HSE06 run on HfCrSi2C4 [P3m1] (remark: doubtful) finished: direction-averaged hole mass mh (harmonic mean) = 0.613 m_e
r²SCAN run on monoclinic Sc2Ba2O5 [C2/m] (remark: doubtful: two programs disagree under PBEsol) finished: direction-averaged hole mass mh (harmonic mean) = 2.349 m_e
PBEsol run on orthorhombic Pb4MgSe4S [Immm] finished: direction-averaged hole mass mh (harmonic mean) = 0.188 m_e, VRH shear modulus G = 29.55 GPa, Young's modulus (Voigt–Reuss–Hill average) = 75.28 GPa, maximum zone-centre phonon frequency ω_max of the modelled cell = 238.0 cm-1, νH = 0.274, longitudinal wave velocity of the polycrystalline aggregate = 3.548 km/s
r²SCAN run on trigonal CdPb2S2Se [P-3m1] finished: direction-averaged hole mass mh (harmonic mean) = 0.487 m_e
LDA run on monoclinic CaBa2GeTe4 [P2/m] finished: direction-averaged hole mass mh (harmonic mean) = 0.379 m_e
mBJ run on GaAl4P5 [I-4m2] finished: direction-averaged hole mass mh (harmonic mean) = 0.395 m_e
PBEsol run on rhombohedral ordered Sc0.5In0.5N [R-3m] finished: direction-averaged hole mass mh (harmonic mean) = 0.409 m_e, VRH shear modulus G = 121.1 GPa, Young's modulus (Voigt–Reuss–Hill average) = 301.3 GPa, second-order elastic constant C11 = 382.1 GPa, second-order elastic constant C12 = 112.0 GPa
r2SCAN+D3(BJ)-ATM run on monoclinic Ga2CuLiSe2S2 [C2] finished: direction-averaged hole mass mh (harmonic mean) = 0.605 m_e, E_mix (ref. LiCuGa2Se4 and LiCuGa2S4, both I-42m) = 2.355 meV/atom